DFT results

Formula & Space group & Method & Bulk modulus [GPa] \\
\hline
B4P3N & Cm & PET-OMAD-S (machine-learned potential) & 189 \\
Cd2BaAs2 & C2/m & PET-OMAD-S (machine-learned potential) & 47 \\
Sr4SeS3 & Pm-3m & GGA-PBEsol & 51 \\
Ga3Ni2 & P-3m1 & GGA-PBEsol & 144 \\